DFT results

Si vacancy near the interface of nitrided SiO2 on the polar faces of 4H-SiC, 0.6 Å into the 4H-SiC from interface 1, the Si face, (0001), of 4H-SiC against nitrided SiO2, at a site bonded to 3 C + 1 N by HSE06 (remark: one site in one model; a metastable level; a broken-symmetry spin state; this method missed its lab check) → defect level (-1/-2) above EV of 4H-SiC 2.04 eV, -1/-2 transition level below the CBM of 4H-SiC 1.09 eV, (-1/-2) charge transition level above the a-SiO2 VBM 4.60 eV, separation between the amorphous SiO2 conduction-band edge and the -1/-2 trap level, EC − Et 2.88 eV